Computed values

crystal	system	method	remark	result
HfO2(001) (monoclinic, hydroxylated, bridging OH at 7.6 nm⁻²)	F atom (in ClF2; bonded to Cl, and to Hf of the surface) of reacted ClF3 (split into ClF2 (on Hf and O) and F (on Hf)), coverage = 0.95/nm2	PBEsol ΔSCF on r2SCAN+rVV10 geometries	not checked against measurements; other products may be lower	core-level F 1s binding-energy shift relative to F bonded to Cl in gaseous ClF3, a mean over 3 such atoms -2.99 eV
Ir thermal ALD (CpIr(C2H4)2/purge/H2/purge) on Ir(211)	doses: 10 Pa for 2 s then 100 Pa for 10 s, with 5 s purges	a mean-field microkinetic model on r2SCAN+rVV10//rev-vdW-DF2 (worse than guessing on published processes)	this model missed its lab check; every site acts as a step edge in the model; the precursor already loosens a ligand as it lands; the model has no sink for the precursor's carbon, so any that stays limits growth; self-limited growth, with solid C favoured	net areal density of Ir atoms added per cycle at 100 °C 1.9 atoms/nm²
OH-terminated amorphous InGaZnO4 (6.9 OH nm⁻²)	band of the bend of OH bonded to Ga and In (the 2nd highest in wavenumber of 4 such; one mode per cell) at the reacting site before the step O-H* + WF6 → O-WF5* + HF, in-plane cell area of 1.2 nm²	r2SCAN+rVV10	such values missed their lab check in r2SCAN+rVV10; one small patch, and a learned potential made the glass	harmonic wavenumber 947 cm^-1; harmonic vibrational frequency upon H-to-D isotopic substitution 714 cm^-1
Si-Si scission by HF(aq) (Si model cluster: Si(SiH3)(OH)2-SiH3)	1 extra explicit H2O, etchant concentration 1 mol/L, stepwise via adduct	ωB97M-V/SMD//B3LYP-D4	this method missed its lab check	electronic energy of the reactant complex relative to the isolated reactants -26.5 kJ/mol; ΔE_elec of TS1 (Si–F formation, 2 H transfers) vs. separated reactants 21.8 kJ/mol; E_elec rel. to isolated reactants (INT, adduct) 3.3 kJ/mol; ZPE-uncorrected electronic energy of TS2 relative to separated reactants, Si-Si breaking plus H transfer 47.5 kJ/mol; electronic energy of the post-reaction complex with respect to the separated reactants -157.6 kJ/mol
α-cristobalite SiO2(101) with 2.4 OSiMe3 and 2.4 OH per nm²	Hf atom (in a molecule with no bond to the surface; bonded to 4 N) of intact adsorbed Hf(NEtMe)4, coverage 0.61 per nm²	HSE06 ΔSCF on r2SCAN+rVV10 geometries	not checked against measurements; one of several forms of this termination; less sure for a transition metal in a compound	Hf 4f7/2 BE shift (ref. Hf bound to 4 N in gaseous TEMAH) -0.60 eV
diffusion of the interstitial F along the coincidence interface of RuAl(110) with Ti-terminated TiN(111)	coincidence-site match of 13:21 surface cells, θ = 11.3°, TiN strain 1.7%, -1.2%	PBEsol	the same calculation in r2SCAN missed its lab check; an idealized interface	migration barrier along [001] 1.51 eV; migration barrier along [1-10] 1.86 eV; excess migration barrier over bulk for the easiest direction 1.40 eV; migration barrier in the easiest direction minus the bulk's, plus the segregation energy -1.75 eV
Si(100)-(2×1) with the dangling bond of each dimer atom saturated by H	band of the antisymmetric C-H stretch of CH2 bonded to C and N (3 modes per cell) at the reacting site after the step Si-H* + Hf(NEt2)4 → Si-Hf(NEt2)3* + HNEt2, in-plane cell area of 1.2 nm²	r2SCAN+rVV10	the product may have lower forms	mean internuclear distance r of the bonds taking part in the stretch 1.102 Å; longitudinal Cartesian force constant between the bonded atoms 27.0 eV/Å²
antiferrodistortive SrTiO3	Ni replacing Ti (Ni_Ti), total magnetic moment 0 μB for q = 0 and 1 μB for q = -1	r2SCAN	one charge is never the lowest (negative U); depends on the cell's size; may include a distortion of the host itself; this method missed its lab check	(0/−) charge transition level above the VBM 0.82 eV; (0/−) charge transition level below the CBM 1.48 eV